First-principles data

one H2 molecule on free-standing graphene with a divacancy; transition-state theory on HSE06-D3(BJ) on r2SCAN+rVV10 geometries (remark: not checked against measurements; the molecule can also react with the sheet; rough, by a factor of ten or more; no tunnelling); log10 of the rate of crossing the barrier through the sheet in s⁻¹ (per opening, from the gas at 1 bar, 25 °C): -68.6; log10 of the rate of crossing the barrier through the sheet in s⁻¹ (per opening, from the gas at 1 bar, 400 °C): -26.9
one CH4 molecule on free-standing monolayer h-BN with a ten-atom hole (two fused rings) whose 8 rim atoms each carry one H, the relaxed defect's two sides differ, and one is called the upper; transition-state theory on RPBE-D3(0) on r2SCAN+rVV10 geometries (remark: not checked against measurements; rough, by a factor of ten or more; no tunnelling); log10 of the rate of crossing the barrier through the sheet in s⁻¹ (per opening, from the gas at 1 bar, 25 °C): 3.9; log10 of the rate of crossing the barrier through the sheet in s⁻¹ (per opening, from the gas at 1 bar, 400 °C): 5.4
single He atom interacting with a free-standing graphene sheet with one C vacancy; transition-state theory on RPBE-D3(0) on r2SCAN+rVV10 geometries (remark: not checked against measurements; assumes that the spin changes freely; rough, by a factor of ten or more; no tunnelling); log10 of the rate of crossing the barrier through the sheet in s⁻¹ (per opening, from the gas at 1 bar, 25 °C): -55.4; log10 of the rate of crossing the barrier through the sheet in s⁻¹ (per opening, from the gas at 1 bar, 400 °C): -20.9